Simulation summary

Within r2SCAN, a Si dopant on a B site (SiB) (next to 4 As) in InB2PAs2 [P3m1, no. 156] (substitution level 1/8) is found to have an average DOS within approximately ±0.4 eV of the Fermi level of 0.185 states/eV per atom.
The (100) surface of W2Mo3 [C2/m] (6.4 Å film) was studied in PBEsol, where its mean distance to the closest neighbouring atom equals 2.603 Å, its slab thickness between the outermost nuclei equals 4.839 Å and its closest atom–atom distance equals 2.558 Å.